Computed values

| compound | system | functional | ionization potential [eV] |
|---|---|---|---|
| AlP | sheet | LDA | 5.46 |